r2SCAN run on B₅K₂O₁₂SrV [P2₁, No. 4] finished: K0 = 51 GPa
r2SCAN+rVV10 run on CH₃KN₂O [Pbca, No. 61] finished: 44 component of the elastic stiffness tensor in Voigt notation = 13.8 GPa, 55 component of the elastic stiffness tensor in Voigt notation = 17.6 GPa, 66 component of the elastic stiffness tensor in Voigt notation = 14.0 GPa